## monoclinic Sc5YN6 (C2/m, No. 12)
r2SCAN results
calculated minimum vertical band gap: 0.704 eV